Computed values

* Ga2B3N3P2 in No. 8, at 5 GPa: PBEsol harmonic average of the effective mass of holes over crystal directions 0.368 m0